Simulation summary

- hexagonal cobalt monosulfide (10-10) surface, thickness t = 8.6 Å: PBEsol work function φ 5.28 eV [experiment: CoS (P63/mmc): work function = 4.21 eV (powder, UPS)]
- Ag2CdSiS3Se [Cm, No. 8], antimony incorporated on the selenium sublattice, 1 of 4 replaced: LDA (remark: doubtful) cell spin magnetic moment 0.493 μ_B, max. atomic spin moment m_s 0.208 μ_B
- BeZn3SeTe3 [Cm, No. 8]: HISS calculated E_g (direct) 2.309 eV
- sodium erbium chloride (Na3ErCl6) [P2_1/c, No. 14], (010) slab, thickness t = 7.3 Å: PBEsol E_vac − E_VBM 6.70 eV
- cesium manganese bismuth chloride (CsMnBiCl6) [P312, No. 149]: MACE-MPA-0 (machine-learned potential) arithmetic mean of the Voigt and Reuss shear moduli 4.03 GPa, Hill-averaged Young's modulus 10.72 GPa, elastic constant C11 24.19 GPa, elastic constant C12 12.80 GPa, elastic constant C13 6.53 GPa, elastic constant C33 9.55 GPa
- Sn3Ge8Si3 [Cm], Ga substituting for Ge (site 5 of 8), 1 in 16: LDA density of states within about 0.4 eV of the Fermi energy 0.134 states/eV per atom
- potassium calcium arsenide (KCaAs) [P4/nmm, No. 129], neutral vacancy on the potassium sublattice, pure-element reservoirs, 24-atom supercell: PBEsol E_f 2.14 eV
- magnesium yttrium copper germanide (Mg2YCu2Ge2) [R-3m, No. 166], (11-20) slab, thickness t = 10.5 Å: LDA work function φ 4.23 eV
- beta-MoB [Cmcm], (100) surface, 7.8 Å film: r2SCAN mean nearest-neighbour distance 2.042 Å, slab thickness between the outermost nuclei 6.216 Å, minimum interatomic distance 1.778 Å
- Au-Cu-Sn compound AuCu4Sn [F-43m, No. 216], neutral gold antisite on the tin site, pure-element reservoirs, 24-atom supercell: vdW-DF2 (remark: doubtful) E_f -0.34 eV
- Ba2MnS3 [Pnma], neutral H interstitial, 48-atom cell: r2SCAN (remark: not the ground state) cell spin magnetic moment 39 μ_B, max. atomic spin moment m_s 4.278 μ_B
- ordered ZnSe0.2Te0.8 (100) surface [I-4m2, No. 119], thickness t = 8.5 Å: HSE06 calculated E_g (direct) 2.492 eV
- iridium cobalt telluride (IrCo3Te8) [C2/m, No. 12], nanosheet, number of layers: 1: r2SCAN+rVV10 mean nearest-neighbour distance 2.553 Å, vertical distance between the top and bottom atoms 2.981 Å, lattice parameter a 7.275 Å
- yttrium scandium indium nitride (YSc3In2N6) [P-3m1, No. 164], germanium incorporated on the indium sublattice, 1 of 8 replaced: r2SCAN+SOC (remark: doubtful: it includes the strain energy of another functional's geometry) substitution energy 1.66 eV
- Al7P2As5 [Imm2, No. 44], antimony incorporated on the arsenic sublattice (site 3 of 3), 1 of 10 replaced: PBEsol (remark: doubtful: it relaxed to a cell whose proportions differ from the given one's by over 8%) substitution energy 0.84 eV
- magnesium ruthenium iridium germanide (MgRuIrGe) [F-43m, No. 216], calcium incorporated on the magnesium sublattice, 1 of 8 replaced: optB88-vdW density of states within about 0.4 eV of the Fermi energy 0.463 states/eV per atom
- Li2TlAsSeS3 [Cm, No. 8]: SevenNet-0 (machine-learned potential) (remark: doubtful: it relaxed to a cell whose proportions differ from the given one's by over 8%) arithmetic mean of the Voigt and Reuss shear moduli 7.51 GPa, Hill-averaged Young's modulus 20.19 GPa, max. Γ phonon freq. (computed cell) 335.2 cm-1, mixing enthalpy with respect to I-42m Li2TlAsS4 and I-42m Li2TlAsSe4 1.333 meV per atom, Poisson's ratio (Hill) 0.344, polycrystalline longitudinal sound velocity 2.771 km s⁻¹
- Co-Pt-Cu compound CoPt2Cu [P4/mmm, No. 123]: PBEsol (remark: without LO-TO splitting) highest-frequency Γ mode without LO–TO splitting 259 cm-1
- As2OS2 [C2/m]: LDA (remark: doubtful) m_h* (harmonic average over directions) 0.875 mₑ
- V-W compound V2W7 [P-3m1, No. 164]: HSEsol density of states within about 0.2 eV of the Fermi energy 0.340 states/eV per atom
- Ba-Hg compound BaHg2 [Imma, No. 74], gallium incorporated on the mercury sublattice, 1 of 16 replaced: r2SCAN density of states within about 0.4 eV of the Fermi energy 0.691 states/eV per atom
- ordered PbS0.2Se0.4Te0.4 [C2/m, No. 12]: WC calculated band gap 0.48 eV
- Ca2LaGaN [Cmmm]: HSE06 density of states within about 0.4 eV of the Fermi energy 0.623 states/eV per atom
- hafnium telluride (Hf3Te2) [I4/mmm, No. 139], rhodium incorporated on the hafnium sublattice (10-fold site), 1 of 15 replaced: BEEF-vdW density of states within about 0.4 eV of the Fermi energy 0.611 states/eV per atom